First-principles data

We ran hybrid DFT (HSE06) on a Sc-for-Si substitution (Sc_Si) in 4H-SiC (4H polytype, charge 0, spin 1/2, on the quasi-cubic site of Si, about Cs symmetry, nucleus: Si with 4 C at 1.87 to 1.88 Å, 1.87 Å from the atom with the most spin, mean of 3 alike) (remark: the isotropic part lacks core polarization) and found that its Si-29 contact hyperfine constant is 27.1 MHz and its anisotropic ²⁹Si hyperfine constant b (A∥ = a + 2b) is -0.67 MHz.